Ga dangling bond back-bonded to three N atoms near the Al$_2$SiO$_5$/GaN(0001) interface, 0.9 Å into the GaN from interface 1, the Ga face, (0001), of GaN against Al2SiO5, total charge 0, reaction: Ga-H → bare Ga + H on a nearby anion by r2SCAN (remark: one path at one site in one model; the products have a lower arrangement; not checked against measurements) => reverse barrier 0.10 eV, reaction energy (final less initial state) 1.96 eV
thermal ALD of TaN from TaI$_5$ followed by (CH$_3$)$_3$CNH$_2$ on the N-terminated ε-TaN(10$\bar{1}$1) surface, doses: 10 Pa for 2 s then 100 Pa for 10 s, with 5 s purges by a mean-field microkinetic model on optB88-vdW//rev-vdW-DF2 (worse than guessing on published processes) (remark: this model missed its lab check; the model lacks some of a nitride's states, so a lack of growth may be false; no growth of TaN, with solid Ta3I7 favoured; that may be false, as this functional puts deposition too far uphill) => net N growth per cycle (100 °C) 0.00 atoms/nm², net Ta growth per cycle (100 °C) 0.00 atoms/nm²
hydroxylated β-Ga2O3(010), with 5.8 terminal OH and 5.8 bridging OH per nm², surface O atom (bonded to H and Ga, and to Sn of the adsorbate; donating an H bond to O; 0.4 Å below the adsorbate-free surface's top heavy atom; one of 2 alike) beside the adsorbed product of the step O-H* + O-Sn(NMe2)3* → (O)2Sn(NMe2)2* + HNMe2 (earlier: Sn(NMe2)4 binds at O-H and loses NMe2 as HNMe2), coverage 0.73 per nm² by r2SCAN ΔSCF on r2SCAN+rVV10 geometries (remark: its lab check passed, but had no case like this; the product may have lower forms) => core-level O 1s binding energy (from the vacuum level of the adsorbate-free surface, calibrated to one measured line) 536.83 eV, core-level O 1s binding-energy shift (relative to the substrate's own line) 1.09 eV, initial-state part of the O 1s shift (relative to the substrate's own line) 0.45 eV, final-state (screening) part of the O 1s shift (relative to the substrate's own line) 0.64 eV
amorphous InGaZnO$_4$ with a surface OH density of 6.9 nm⁻², band of the umbrella of CH3 bonded to N (mixed with the antisymmetric deformation of CH3 bonded to Si; 2 modes per cell) at the reacting site before the step O-H* + O-SiMe2(NMe2)* → (O)2SiMe2* + HNMe2 (earlier: SiMe2(NMe2)2 binds at O-H and loses NMe2 as HNMe2), cell area 1.2 nm² by rev-vdW-DF2 (remark: not checked against measurements; one small patch, and a learned potential made the glass) => infrared intensity (per cell, field normal to the surface) 1.7 km/mol